DFT-r2SCAN run on Co substituting for Cu at the (211) twin boundary in θ-CuAl2, 2.71 solute atoms per nm² (remark: may include another fault beside the boundary) finished: shortest Co–Al interatomic distance = 2.38 Å, shortest Co–Cu interatomic distance = 2.45 Å, grain boundary expansion relative to the clean boundary, measured along the boundary normal = -0.08 Å
DFT-r2SCAN run on Co substituting for Ni at the Σ3 (112)[1-10] symmetric tilt grain boundary in CsCl-type NiAl, solute coverage 4.98 atoms/nm² (remark: the solute's site lies off the boundary plane) finished: shortest Co–Al interatomic distance = 2.44 Å, shortest Co–Ni interatomic distance = 2.85 Å, grain boundary expansion relative to the clean boundary, measured along the boundary normal = 0.01 Å